Calculated properties

- Cu2Sb-type MnAlGe [P4/nmm]: r2SCAN + spin-orbit coupling magnetic anisotropy constant 0.22 MJ/m³, magnetic anisotropy energy 0.062 meV per magnetic atom, magnetic anisotropy field 0.91 T, magnetic hardness parameter 0.86, bound on the energy product 76 kJ/m³; vs expt.: magnetic anisotropy constant 0.65 MJ/m³ (tetragonal)